Calculated properties

The (010) surface plane of ordered Sc₀.₆Al₀.₄N (Immm) (film 6.6 angstroms in thickness) was studied in MACE-MPA-0 (machine-learned potential), where its E_surf equals 1.1 J m⁻². A substitutional carbon impurity at the nitrogen site (site 3 of 3) in gamma-P₃N₅ (substitution level 1/20) was studied in PBEsol, where its lattice constant a equals 2.632 Å, its b equals 12.88 Å, its lattice constant c equals 4.406 Å, its avg. dopant–NN distance (2 neighbors) equals 1.677 Å and its change in average atomic volume equals 0.168 %.